Computed values

## Na2Li7As3 (I4/mmm)
r2SCAN results
ΔH_f: -0.73 eV per atom

## La(CN2)F (P6_3/mmc)
r2SCAN results
ΔH_f: -1.82 eV per atom

## TlBiO2 (Pm)
HSE06 results
ΔH_f: -0.88 eV per atom

## Nd2Ti3O9 (C2/m)
PBEsol results
ΔH_f: -3.32 eV per atom